First-principles data

hexagonal LiIO₃ (space group P6₃, no. 173), at 10 GPa by DFT-HSE06 => computed smallest direct gap 4.699 eV
trigonal PtTiZrS₆ (space group P3m1, no. 156) by evGW0@r2SCAN => computed smallest direct gap 1.583 eV
CaRuCdH6 (space group Cm) by DFT-HSE06 => computed smallest direct gap 3.918 eV
Au2GeSSe2 (space group Cmc21) by evGW0@r2SCAN => computed smallest direct gap 2.053 eV
monoclinic AlLaTe₂ (space group Pm, no. 6), -3.6% uniaxial strain along [001], other dimensions held by r2SCAN+SOC => computed smallest direct gap 0.613 eV
cubic ZnTe (space group F4̄3m, no. 216), -1.2% uniaxial strain along [110] by SG4 => computed smallest direct gap 1.260 eV; vs observed: unstrained ZnTe (cubic, F-43m): band gap = 2.26 eV (300 K)
orthorhombic MgSrS₄ (space group I222, no. 23) by r2SCAN+D3(BJ)-ATM => computed smallest direct gap 2.716 eV
hexagonal TlNaS₂ (space group P6̄m2, no. 187) by SCAN+rVV10 => computed smallest direct gap 2.130 eV